Relaxed structures from a DFT study of Zn on Au's site at the 1/2⟨110⟩ 60° dislocation in Au (Fm-3m)

They can include metastable forms and reference structures, such as a clean host or a free molecule. Learned potentials proposed many of the starting structures, and made any amorphous part.

The defect in the dipole's cell (Au629Zn), relaxed in PBEsol with the first 426 atoms held:
630
Lattice="43.9403 0 -0.7218 1.2405 28.2963 0.7132 0 0 8.6613" pbc="T T T"
Au 30.898 0.944 -0.379
Au 36.045 0.956 -0.277
Au 27.482 3.318 -0.309
Au 32.586 3.256 -0.284
Au 22.343 3.484 -0.265
Au 42.462 10.467 -0.264
Au 44.093 12.923 -0.321
Au 37.706 3.279 -0.156
Au 29.203 5.614 -0.243
Au 34.266 5.583 -0.192
Au 24.117 5.735 -0.234
Au 30.933 7.942 -0.177
Au 25.957 8.037 -0.189
Au 40.888 8.031 -0.162
Au 37.557 10.347 -0.157
Au 39.202 12.779 -0.186
Au 40.848 15.215 -0.201
Au 42.473 17.647 -0.219
Au 41.219 1.049 -0.068
Au 39.33 5.637 -0.109
Au 35.922 7.942 -0.146
Au 32.637 10.303 -0.128
Au 27.719 10.375 -0.126
Au 29.42 12.727 -0.066
Au 34.316 12.698 -0.105
Au 35.974 15.122 -0.09
Au 37.597 17.567 -0.061
Au 42.842 3.41 -0.025
Au 31.095 15.093 -0.016
Au 32.749 17.485 0.031
Au 39.181 20.022 -0.03
Au 34.386 19.933 0.081
Au 32.21 22.332 0.143
Au 37.485 22.38 0.122
Au 33.931 24.628 0.185
Au 3.418 10.666 0.269
Au 39.146 24.696 0.317
Au 30.442 26.945 0.264
Au 35.608 26.94 0.29
Au 1.867 8.208 0.388
Au 1.799 15.387 0.369
Au 40.818 26.998 0.543
Au 42.774 22.468 0.58
Au 0.494 5.775 0.713
Au 44.384 24.811 0.692
Au 2.457 1.239 0.805
Au 4.097 3.591 0.917
Au 33.466 0.942 1.093
Au 28.332 0.979 1.065
Au 7.662 1.351 1.085
Au 30.035 3.273 1.136
Au 35.143 3.259 1.212
Au 24.919 3.391 1.15
Au 19.751 3.582 1.217
Au 31.735 5.588 1.218
Au 26.666 5.664 1.198
Au 21.545 5.822 1.233
Au 5.761 5.899 1.224
Au 43.357 8.107 1.224
Au 40.011 10.398 1.245
Au 41.647 12.837 1.196
Au 43.294 15.285 1.17
Au 38.634 0.983 1.28
Au 9.334 3.659 1.262
Au 14.542 3.7 1.284
Au 36.798 5.597 1.295
Au 16.305 5.97 1.303
Au 33.429 7.931 1.283
Au 28.44 7.978 1.257
Au 38.409 7.977 1.301
Au 23.492 8.119 1.263
Au 18.646 8.322 1.307
Au 30.175 10.324 1.317
Au 35.1 10.313 1.308
Au 36.76 12.731 1.304
Au 38.409 15.168 1.304
Au 40.026 17.601 1.315
Au 41.597 20.023 1.274
Au 43.805 1.14 1.448
Au 40.27 3.332 1.357
Au 41.872 5.698 1.374
Au 11.007 5.981 1.366
Au 9.122 8.33 1.445
Au 13.89 8.419 1.369
Au 31.869 12.694 1.362
Au 33.537 15.089 1.395
Au 35.174 17.517 1.433
Au 10.721 10.801 1.496
Au 36.775 19.988 1.486
Au 4.005 22.616 1.545
Au 2.067 27.171 1.468
Au 5.866 10.718 1.619
Au 7.485 13.149 1.627
Au 9.132 15.587 1.625
Au 32.012 19.907 1.557
Au 7.477 20.34 1.625
Au 34.857 22.341 1.558
Au 31.326 24.63 1.641
Au 5.604 24.982 1.56
Au 7.237 27.334 1.633
Au 4.296 8.295 1.67
Au 4.246 15.476 1.737
Au 5.88 17.917 1.686
Au 2.531 20.204 1.712
Au 40.108 22.419 1.679
Au 36.535 24.66 1.654
Au 33.023 26.926 1.703
Au 0.971 10.565 1.813
Au 2.598 13.026 1.765
Au 0.98 17.745 1.847
Au 38.207 26.967 1.826
Au 41.772 24.726 1.986
Au 43.414 27.073 2.108
Au 1.488 3.501 2.22
Au 3.093 5.848 2.314
Au 5.052 1.319 2.366
Au 30.898 0.944 2.508
Au 36.045 0.956 2.61
Au 10.262 1.38 2.627
Au 27.482 3.318 2.578
Au 32.586 3.256 2.603
Au 22.343 3.484 2.622
Au 6.723 3.623 2.591
Au 29.203 5.614 2.644
Au 42.462 10.467 2.623
Au 44.093 12.923 2.566
Au 44.024 20.101 2.555
Au 37.706 3.279 2.731
Au 11.938 3.695 2.737
Au 17.148 3.66 2.698
Au 34.266 5.583 2.695
Au 24.117 5.735 2.653
Au 18.942 5.908 2.709
Au 30.933 7.942 2.711
Au 35.922 7.942 2.741
Au 25.957 8.037 2.698
Au 40.888 8.031 2.725
Au 21.054 8.219 2.725
Au 37.557 10.347 2.73
Au 39.202 12.779 2.701
Au 40.848 15.215 2.687
Au 42.473 17.647 2.668
Au 41.219 1.049 2.819
Au 39.33 5.637 2.779
Au 8.383 5.939 2.796
Au 13.651 5.997 2.784
Au 11.514 8.386 2.846
Au 16.263 8.397 2.781
Au 32.637 10.303 2.759
Au 27.719 10.375 2.761
Au 29.42 12.727 2.821
Au 34.316 12.698 2.782
Au 35.974 15.122 2.797
Au 37.597 17.567 2.826
Au 42.842 3.41 2.863
Au 13.146 10.839 2.897
Au 31.095 15.093 2.871
Au 32.749 17.485 2.918
Au 39.181 20.022 2.857
Au 1.439 22.538 2.922
Au 3.031 24.902 2.941
Au 6.713 8.3 2.967
Au 8.297 10.752 2.992
Au 9.92 13.196 3.019
Au 34.386 19.933 2.969
Au 32.21 22.332 3.03
Au 37.485 22.38 3.009
Au 6.548 22.679 3.028
Au 4.653 27.264 2.984
Au 5.044 13.1 3.134
Au 6.69 15.538 3.118
Au 8.333 17.971 3.086
Au 4.998 20.283 3.091
Au 33.931 24.628 3.072
Au 8.168 25.039 3.072
Au 3.418 10.666 3.156
Au 3.428 17.845 3.199
Au 39.146 24.696 3.204
Au 30.442 26.945 3.151
Au 35.608 26.94 3.177
Au 9.827 27.364 3.191
Au 1.867 8.208 3.275
Au 1.799 15.387 3.256
Au 40.818 26.998 3.43
Au 42.774 22.468 3.467
Au 0.494 5.775 3.6
Au 44.384 24.811 3.579
Au 2.457 1.239 3.692
Au 4.097 3.591 3.804
Au 33.466 0.942 3.98
Au 28.332 0.979 3.952
Au 7.662 1.351 3.972
Au 30.035 3.273 4.023
Au 24.919 3.391 4.037
Au 35.143 3.259 4.099
Au 19.751 3.582 4.104
Au 9.334 3.659 4.149
Au 31.735 5.588 4.105
Au 26.666 5.664 4.085
Au 21.545 5.822 4.12
Au 5.761 5.899 4.111
Au 28.44 7.978 4.144
Au 43.357 8.107 4.111
Au 40.011 10.398 4.132
Au 41.647 12.837 4.083
Au 43.294 15.285 4.057
Au 38.634 0.983 4.167
Au 40.27 3.332 4.244
Au 14.542 3.7 4.171
Au 36.798 5.597 4.182
Au 16.305 5.97 4.191
Au 33.429 7.931 4.17
Au 38.409 7.977 4.188
Au 23.492 8.119 4.15
Au 18.646 8.322 4.194
Au 30.175 10.324 4.204
Au 35.1 10.313 4.195
Au 31.869 12.694 4.249
Au 36.76 12.731 4.191
Au 38.409 15.168 4.191
Au 40.026 17.601 4.202
Au 41.597 20.023 4.161
Au 43.805 1.14 4.335
Au 41.872 5.698 4.261
Au 11.007 5.981 4.253
Au 9.122 8.33 4.332
Au 13.89 8.419 4.257
Au 33.537 15.089 4.282
Au 35.174 17.517 4.32
Au 10.721 10.801 4.383
Au 32.012 19.907 4.444
Au 36.775 19.988 4.373
Au 34.857 22.341 4.445
Au 4.005 22.616 4.433
Au 5.604 24.982 4.447
Au 2.067 27.171 4.355
Au 5.866 10.718 4.506
Au 7.485 13.149 4.514
Au 9.132 15.587 4.512
Au 7.477 20.34 4.512
Au 31.326 24.63 4.528
Au 36.535 24.66 4.541
Au 7.237 27.334 4.52
Au 4.296 8.295 4.557
Au 4.246 15.476 4.624
Au 5.88 17.917 4.573
Au 2.531 20.204 4.599
Au 40.108 22.419 4.566
Au 33.023 26.926 4.59
Au 0.971 10.565 4.7
Au 2.598 13.026 4.652
Au 0.98 17.745 4.734
Au 38.207 26.968 4.713
Au 41.772 24.726 4.873
Au 43.414 27.073 4.996
Au 1.488 3.501 5.107
Au 3.093 5.848 5.201
Au 5.052 1.319 5.253
Au 30.898 0.944 5.395
Au 44.024 20.101 5.442
Au 36.045 0.956 5.497
Au 10.262 1.38 5.514
Au 27.482 3.318 5.465
Au 32.586 3.256 5.49
Au 22.343 3.484 5.51
Au 6.723 3.623 5.478
Au 29.203 5.614 5.531
Au 24.117 5.735 5.54
Au 42.462 10.467 5.51
Au 44.093 12.923 5.453
Au 37.706 3.279 5.618
Au 11.938 3.695 5.624
Au 17.148 3.66 5.586
Au 34.266 5.583 5.582
Au 18.942 5.908 5.596
Au 30.933 7.942 5.598
Au 35.922 7.942 5.628
Au 25.957 8.037 5.586
Au 40.888 8.031 5.612
Au 21.054 8.219 5.612
Au 32.637 10.303 5.647
Au 37.557 10.347 5.617
Au 27.719 10.375 5.648
Au 39.202 12.779 5.588
Au 40.848 15.215 5.574
Au 42.473 17.647 5.555
Au 41.219 1.049 5.706
Au 39.33 5.637 5.666
Au 8.383 5.94 5.683
Au 13.651 5.997 5.671
Au 11.514 8.386 5.733
Au 16.263 8.397 5.668
Au 29.42 12.727 5.709
Au 34.316 12.698 5.669
Au 35.974 15.122 5.685
Au 37.597 17.567 5.713
Au 39.181 20.022 5.744
Au 42.842 3.41 5.75
Au 13.145 10.839 5.784
Au 31.095 15.093 5.758
Au 32.749 17.485 5.805
Au 1.439 22.538 5.809
Au 3.031 24.902 5.828
Au 6.713 8.3 5.855
Au 8.297 10.752 5.879
Au 9.92 13.196 5.906
Au 34.386 19.933 5.856
Au 32.21 22.332 5.917
Au 37.485 22.38 5.896
Au 6.548 22.679 5.916
Au 4.653 27.264 5.871
Au 3.418 10.666 6.043
Au 5.044 13.1 6.021
Au 6.69 15.538 6.005
Au 8.333 17.971 5.973
Au 4.998 20.283 5.978
Au 33.931 24.628 5.959
Au 8.168 25.039 5.959
Au 30.442 26.945 6.038
Au 1.799 15.387 6.143
Au 3.428 17.845 6.086
Au 39.146 24.696 6.091
Au 35.608 26.94 6.064
Au 9.827 27.364 6.078
Au 1.867 8.208 6.162
Au 40.818 26.998 6.317
Au 42.774 22.468 6.354
Au 0.494 5.775 6.487
Au 44.384 24.811 6.466
Au 2.457 1.239 6.579
Au 4.097 3.591 6.692
Au 28.332 0.979 6.839
Au 33.466 0.942 6.867
Au 7.662 1.351 6.859
Au 30.035 3.273 6.91
Au 24.919 3.391 6.925
Au 43.294 15.285 6.944
Au 35.143 3.259 6.987
Au 19.751 3.582 6.991
Au 9.334 3.659 7.037
Au 31.735 5.588 6.992
Au 26.666 5.664 6.973
Au 21.545 5.822 7.007
Au 5.761 5.899 6.998
Au 28.44 7.978 7.031
Au 23.492 8.119 7.038
Au 43.357 8.107 6.999
Au 40.011 10.398 7.019
Au 41.647 12.837 6.971
Au 41.597 20.023 7.048
Au 38.634 0.983 7.053
Au 40.27 3.332 7.131
Au 14.542 3.7 7.058
Au 36.798 5.597 7.069
Au 41.872 5.698 7.149
Au 11.007 5.981 7.14
Au 16.305 5.97 7.078
Au 33.429 7.931 7.057
Au 38.409 7.977 7.075
Au 18.646 8.322 7.081
Au 13.89 8.419 7.144
Au 30.175 10.324 7.091
Au 35.1 10.313 7.083
Au 31.869 12.694 7.136
Au 36.76 12.731 7.079
Au 38.409 15.168 7.079
Au 40.026 17.601 7.09
Au 43.805 1.14 7.223
Au 9.122 8.33 7.219
Au 33.537 15.089 7.17
Au 35.174 17.517 7.208
Au 2.067 27.171 7.242
Au 10.721 10.801 7.27
Au 32.012 19.907 7.332
Au 36.775 19.988 7.26
Au 34.857 22.341 7.333
Au 4.005 22.616 7.32
Au 5.604 24.982 7.334
Au 4.296 8.295 7.444
Au 5.866 10.718 7.393
Au 7.485 13.149 7.402
Au 9.132 15.587 7.399
Au 7.477 20.34 7.399
Au 31.326 24.63 7.415
Au 36.535 24.66 7.429
Au 7.237 27.334 7.407
Au 2.598 13.026 7.539
Au 4.246 15.476 7.511
Au 5.88 17.917 7.461
Au 2.531 20.204 7.486
Au 40.108 22.419 7.454
Au 33.023 26.926 7.478
Au 0.971 10.565 7.586
Au 0.98 17.745 7.621
Au 38.207 26.967 7.601
Au 41.772 24.726 7.76
Au 43.414 27.073 7.883
Au 1.488 3.502 7.994
Au 5.052 1.319 8.14
Au 3.093 5.848 8.088
Au 44.024 20.101 8.33
Au 10.262 1.38 8.401
Au 6.723 3.623 8.365
Au 11.938 3.695 8.511
Au 17.148 3.66 8.472
Au 18.942 5.908 8.483
Au 21.054 8.219 8.499
Au 8.383 5.939 8.569
Au 13.651 5.997 8.558
Au 11.514 8.386 8.62
Au 16.263 8.397 8.555
Au 6.713 8.3 8.741
Au 13.146 10.839 8.671
Au 1.439 22.538 8.695
Au 3.031 24.902 8.715
Au 8.297 10.752 8.766
Au 9.92 13.196 8.793
Au 6.548 22.679 8.802
Au 8.168 25.039 8.846
Au 4.653 27.264 8.757
Au 5.044 13.1 8.908
Au 6.69 15.538 8.892
Au 8.333 17.971 8.86
Au 4.998 20.283 8.865
Au 3.428 17.845 8.973
Au 9.827 27.364 8.965
Au 25.763 1.049 -0.359
Au 20.597 1.245 -0.286
Au 24.54 12.893 -0.037
Au 26.215 15.231 0.035
Au 21.35 15.462 0.075
Au 27.896 17.572 0.099
Au 23.056 17.784 0.144
Au 29.634 19.94 0.147
Au 24.826 20.127 0.203
Zn 19.931 20.303 0.224
Au 26.923 22.432 0.219
Au 28.718 24.677 0.23
Au 21.742 22.594 0.273
Au 23.526 24.86 0.304
Au 18.4 25.007 0.346
Au 25.273 27.099 0.326
Au 20.109 27.291 0.398
Au 23.182 1.142 1.117
Au 18.012 1.334 1.194
Au 12.849 1.399 1.217
Au 25.275 10.454 1.323
Au 20.419 10.671 1.357
Au 15.574 10.832 1.417
Au 26.976 12.796 1.392
Au 22.108 13.01 1.424
Au 12.357 13.235 1.534
Au 17.242 13.202 1.471
Au 28.652 15.142 1.455
Au 23.783 15.34 1.5
Au 18.919 15.56 1.53
Au 30.321 17.503 1.511
Au 14.025 15.637 1.564
Au 25.474 17.679 1.571
Au 20.61 17.936 1.581
Au 10.79 18.009 1.618
Au 15.72 18.014 1.606
Au 27.244 20.021 1.622
Au 22.358 20.223 1.646
Au 12.462 20.394 1.638
Au 17.486 20.358 1.639
Au 29.557 22.365 1.626
Au 9.082 22.723 1.625
Au 24.317 22.518 1.693
Au 19.228 22.641 1.704
Au 14.147 22.738 1.702
Au 26.115 24.759 1.711
Au 10.733 25.063 1.704
Au 27.857 27.005 1.733
Au 20.95 24.945 1.775
Au 15.845 25.056 1.787
Au 22.685 27.199 1.809
Au 12.409 27.381 1.825
Au 17.543 27.352 1.86
Au 25.762 1.048 2.529
Au 20.597 1.246 2.602
Au 15.43 1.387 2.66
Au 22.842 10.556 2.779
Au 17.998 10.772 2.828
Au 24.539 12.893 2.85
Au 19.678 13.12 2.889
Au 14.799 13.238 2.943
Au 26.215 15.231 2.922
Au 21.351 15.462 2.959
Au 11.576 15.625 3.033
Au 16.472 15.609 2.99
Au 27.896 17.572 2.987
Au 23.044 17.795 3.029
Au 29.635 19.939 3.033
Au 13.254 18.025 3.051
Au 18.169 17.96 3.052
Au 24.828 20.125 3.09
Au 19.929 20.297 3.083
Au 9.963 20.378 3.068
Au 14.962 20.388 3.094
Au 26.922 22.432 3.106
Au 11.614 22.741 3.112
Au 28.719 24.677 3.117
Au 21.763 22.607 3.165
Au 16.686 22.712 3.158
Au 23.529 24.86 3.191
Au 18.396 25.013 3.234
Au 13.292 25.068 3.203
Au 25.272 27.098 3.213
Au 20.109 27.291 3.285
Au 14.977 27.382 3.301
Au 23.183 1.142 4.005
Au 18.012 1.333 4.081
Au 12.849 1.4 4.104
Au 25.274 10.453 4.21
Au 20.419 10.671 4.244
Au 15.573 10.831 4.304
Au 26.976 12.796 4.279
Au 22.109 13.005 4.311
Au 28.652 15.142 4.342
Au 12.357 13.235 4.421
Au 17.24 13.197 4.359
Au 23.781 15.344 4.385
Au 18.918 15.545 4.42
Au 30.322 17.503 4.398
Au 14.024 15.635 4.452
Au 25.47 17.68 4.456
Au 20.615 17.896 4.489
Au 10.791 18.009 4.505
Au 15.713 18.01 4.494
Au 27.247 20.021 4.508
Au 12.456 20.395 4.525
Au 17.455 20.356 4.547
Au 29.555 22.364 4.513
Au 9.081 22.723 4.512
Au 22.386 20.222 4.553
Au 24.33 22.518 4.582
Au 14.152 22.737 4.588
Au 19.217 22.664 4.611
Au 26.118 24.762 4.598
Au 10.732 25.063 4.592
Au 27.859 27.006 4.621
Au 20.952 24.95 4.663
Au 15.848 25.052 4.673
Au 22.687 27.2 4.696
Au 12.408 27.381 4.712
Au 17.541 27.355 4.749
Au 25.762 1.048 5.416
Au 20.597 1.245 5.488
Au 15.43 1.387 5.549
Au 22.842 10.555 5.667
Au 17.998 10.771 5.715
Au 24.539 12.894 5.736
Au 19.677 13.115 5.779
Au 14.798 13.238 5.83
Au 26.215 15.231 5.808
Au 21.352 15.454 5.847
Au 11.576 15.626 5.921
Au 16.472 15.609 5.879
Au 27.895 17.573 5.872
Au 23.045 17.794 5.923
Au 13.254 18.025 5.94
Au 18.171 17.961 5.933
Au 29.636 19.94 5.922
Au 24.827 20.125 5.981
Au 19.93 20.301 6.029
Au 9.964 20.379 5.957
Au 14.96 20.389 5.983
Au 26.922 22.432 5.995
Au 21.764 22.606 6.044
Au 11.615 22.741 5.998
Au 28.719 24.677 6.005
Au 16.687 22.712 6.053
Au 23.528 24.86 6.079
Au 18.399 25.006 6.124
Au 13.293 25.068 6.09
Au 25.272 27.098 6.1
Au 20.108 27.289 6.173
Au 14.978 27.382 6.187
Au 23.182 1.142 6.892
Au 18.012 1.333 6.968
Au 12.849 1.399 6.991
Au 25.275 10.454 7.097
Au 20.419 10.669 7.131
Au 15.573 10.832 7.191
Au 26.976 12.797 7.166
Au 22.108 13.007 7.199
Au 17.24 13.199 7.246
Au 28.652 15.143 7.229
Au 12.357 13.236 7.308
Au 23.782 15.34 7.272
Au 14.025 15.638 7.339
Au 18.918 15.555 7.309
Au 30.321 17.503 7.286
Au 25.475 17.677 7.342
Au 20.612 17.916 7.39
Au 10.791 18.01 7.393
Au 15.722 18.014 7.383
Au 27.244 20.021 7.395
Au 12.462 20.395 7.412
Au 29.556 22.364 7.4
Au 9.082 22.723 7.399
Au 22.357 20.224 7.464
Au 17.48 20.357 7.452
Au 24.318 22.519 7.472
Au 19.23 22.626 7.522
Au 14.148 22.738 7.474
Au 26.116 24.759 7.486
Au 10.733 25.063 7.478
Au 27.857 27.005 7.508
Au 20.95 24.943 7.55
Au 15.846 25.056 7.558
Au 22.685 27.198 7.584
Au 17.544 27.35 7.635
Au 12.409 27.381 7.599
Au 15.43 1.385 8.435
Au 22.842 10.557 8.554
Au 17.997 10.772 8.602
Au 19.677 13.118 8.665
Au 14.798 13.238 8.717
Au 11.576 15.626 8.808
Au 16.473 15.612 8.765
Au 13.254 18.025 8.826
Au 18.185 17.987 8.825
Au 9.965 20.379 8.843
Au 14.966 20.388 8.871
Au 11.615 22.741 8.885
Au 16.675 22.721 8.937
Au 13.293 25.068 8.977
Au 14.978 27.382 9.074

The defect in the perfect supercell (Au242Zn), relaxed in PBEsol with the first 39 atoms held:
243
Lattice="22.5026 0 1.4436 12.5015 21.2157 1.4436 0 0 8.6613" pbc="T T T"
Au 7.501 7.072 1.444
Au 9.168 9.429 1.444
Au 8.334 4.715 2.887
Au 10.001 7.072 2.887
Au 6.667 9.429 2.887
Au 11.668 9.429 2.887
Au 18.336 11.787 2.887
Au 23.336 11.787 2.887
Au 20.002 14.144 2.887
Au 21.669 16.501 2.887
Au 7.501 7.072 4.331
Au 9.168 9.429 4.331
Au 20.836 11.787 4.331
Au 25.836 11.787 4.331
Au 22.503 14.144 4.331
Au 8.334 4.715 5.774
Au 10.001 7.072 5.774
Au 6.667 9.429 5.774
Au 11.668 9.429 5.774
Au 18.336 11.787 5.774
Au 23.336 11.787 5.774
Au 20.002 14.144 5.774
Au 21.669 16.501 5.774
Au 7.501 7.072 7.218
Au 9.168 9.429 7.218
Au 20.836 11.787 7.218
Au 25.836 11.787 7.218
Au 22.503 14.144 7.218
Au 8.334 4.715 8.661
Au 10.001 7.072 8.661
Au 6.667 9.429 8.661
Au 11.668 9.429 8.661
Au 18.336 11.787 8.661
Au 23.336 11.787 8.661
Au 20.002 14.144 8.661
Au 21.669 16.501 8.661
Au 20.836 11.787 10.105
Au 25.836 11.787 10.105
Au 22.503 14.144 10.105
Au 2.493 0 1.44
Au 7.5 0.001 1.44
Au 12.506 0 1.441
Au 17.535 0.002 1.423
Au 19.181 2.324 1.419
Au 4.163 2.356 1.44
Au 9.166 2.358 1.443
Au 14.169 2.355 1.441
Au 5.832 4.714 1.443
Au 10.835 4.714 1.442
Au 15.837 4.714 1.441
Au 12.503 7.071 1.442
Au 17.504 7.067 1.44
Au 14.169 9.428 1.441
Au 10.835 11.788 1.442
Au 15.835 11.787 1.441
Au 12.499 14.149 1.44
Au 14.166 16.503 1.442
Au 20.003 0 2.849
Au 5.002 0 2.884
Au 10 0 2.884
Au 15.008 0.001 2.883
Au 1.667 2.354 2.883
Au 6.663 2.357 2.886
Au 11.668 2.357 2.886
Au 16.677 2.353 2.878
Au 21.67 2.358 2.886
Au 3.331 4.714 2.885
Au 13.336 4.712 2.885
Au 18.338 4.708 2.881
Au 23.335 4.714 2.883
Au 5 7.072 2.887
Au 15.003 7.071 2.885
Au 20.002 7.069 2.882
Au 25.003 7.072 2.885
Au 16.669 9.429 2.883
Au 21.669 9.428 2.886
Au 26.67 9.431 2.887
Au 8.335 11.788 2.886
Au 13.335 11.787 2.883
Au 28.338 11.789 2.887
Au 10.001 14.147 2.883
Au 15.001 14.145 2.885
Au 25.005 14.146 2.887
Au 30.005 14.149 2.884
Au 11.666 16.507 2.883
Au 16.666 16.504 2.886
Au 26.674 16.505 2.885
Au 31.673 16.512 2.881
Au 13.327 18.864 2.879
Au 18.334 18.86 2.886
Au 23.338 18.859 2.885
Au 28.347 18.864 2.881
Au 33.325 18.89 2.866
Au 2.494 0 4.327
Au 7.501 0 4.33
Au 12.499 0 4.328
Au 17.512 0.001 4.325
Au 22.492 -0.001 4.326
Au 19.171 2.349 4.324
Au 4.162 2.356 4.33
Au 9.165 2.357 4.33
Au 14.174 2.354 4.327
Au 5.832 4.714 4.33
Au 10.835 4.714 4.329
Au 15.839 4.71 4.326
Au 20.833 4.715 4.326
Au 12.502 7.07 4.329
Au 17.502 7.072 4.327
Au 22.502 7.07 4.328
Au 14.168 9.43 4.329
Au 19.169 9.427 4.329
Au 24.169 9.429 4.33
Au 10.834 11.789 4.329
Au 15.836 11.786 4.329
Au 12.502 14.143 4.328
Au 17.501 14.146 4.33
Au 27.504 14.145 4.329
Au 14.164 16.506 4.328
Au 19.168 16.503 4.33
Au 24.171 16.503 4.329
Au 29.172 16.503 4.327
Au 15.829 18.862 4.328
Au 20.838 18.859 4.329
Au 25.841 18.861 4.327
Au 30.835 18.857 4.331
Au 4.995 0 5.772
Au 10.001 0 5.774
Au 15.009 0 5.771
Au 20.001 0.001 5.8
Au 1.656 2.353 5.773
Au 6.664 2.357 5.773
Au 11.668 2.356 5.771
Au 16.677 2.352 5.773
Au 21.67 2.36 5.765
Au 3.329 4.712 5.773
Au 13.337 4.712 5.771
Au 18.338 4.708 5.77
Au 23.334 4.714 5.772
Au 4.999 7.071 5.774
Au 15.002 7.071 5.771
Au 20.002 7.068 5.773
Au 25.002 7.071 5.773
Au 16.669 9.428 5.773
Au 21.669 9.428 5.773
Au 26.669 9.43 5.774
Au 8.335 11.788 5.774
Au 13.335 11.787 5.773
Au 28.337 11.788 5.774
Au 10.001 14.147 5.773
Au 15 14.145 5.771
Au 25.004 14.145 5.774
Au 30.004 14.146 5.772
Au 11.666 16.508 5.772
Au 16.667 16.504 5.771
Au 26.672 16.503 5.772
Au 31.673 16.502 5.771
Au 13.326 18.864 5.774
Au 18.335 18.86 5.771
Au 23.339 18.859 5.772
Au 28.336 18.862 5.771
Au 33.334 18.866 5.77
Au 2.489 0.001 7.214
Au 7.498 0.001 7.217
Au 12.508 0 7.215
Au 17.535 0.002 7.231
Au 22.469 0 7.229
Au 19.181 2.325 7.228
Au 4.162 2.356 7.216
Au 9.167 2.357 7.216
Au 14.169 2.355 7.213
Au 5.832 4.714 7.217
Au 10.835 4.714 7.216
Au 15.837 4.713 7.212
Au 20.833 4.704 7.216
Au 12.502 7.071 7.216
Au 17.504 7.066 7.215
Au 22.501 7.067 7.216
Au 14.169 9.428 7.216
Au 19.169 9.428 7.216
Au 24.168 9.428 7.217
Au 10.835 11.788 7.217
Au 15.835 11.787 7.216
Au 12.499 14.149 7.215
Au 17.501 14.145 7.216
Au 27.504 14.145 7.217
Au 14.166 16.503 7.213
Au 19.168 16.502 7.217
Au 24.171 16.503 7.217
Au 29.171 16.503 7.216
Au 15.834 18.861 7.213
Au 20.837 18.859 7.216
Au 25.84 18.861 7.217
Au 30.836 18.858 7.21
Au 4.994 0.001 8.659
Au 10.004 0 8.659
Au 15.013 0 8.658
Zn 20.003 0 8.656
Au 21.646 2.323 8.657
Au 1.657 2.352 8.656
Au 6.665 2.358 8.659
Au 11.668 2.357 8.659
Au 16.665 2.361 8.656
Au 3.33 4.712 8.659
Au 13.337 4.713 8.658
Au 18.34 4.703 8.657
Au 23.331 4.709 8.658
Au 4.999 7.071 8.661
Au 15.003 7.07 8.658
Au 20.003 7.068 8.659
Au 25.003 7.072 8.66
Au 16.67 9.427 8.659
Au 21.669 9.428 8.66
Au 26.67 9.431 8.661
Au 8.335 11.788 8.66
Au 13.334 11.788 8.659
Au 28.338 11.789 8.661
Au 10.001 14.148 8.658
Au 15 14.146 8.659
Au 25.004 14.146 8.661
Au 30.006 14.149 8.66
Au 11.664 16.513 8.657
Au 16.667 16.503 8.659
Au 26.674 16.505 8.66
Au 31.672 16.513 8.661
Au 13.338 18.857 8.658
Au 18.335 18.86 8.659
Au 23.337 18.859 8.66
Au 28.347 18.865 8.66
Au 33.325 18.893 8.675
Au 22.47 -0.001 10.083
Au 20.834 4.703 10.098
Au 22.501 7.067 10.102
Au 19.169 9.428 10.103
Au 24.168 9.428 10.104
Au 17.501 14.145 10.104
Au 27.504 14.145 10.104
Au 19.168 16.502 10.104
Au 24.171 16.503 10.104
Au 29.175 16.508 10.102
Au 15.834 18.861 10.103
Au 20.836 18.859 10.103
Au 25.841 18.861 10.102
Au 30.861 18.894 10.101
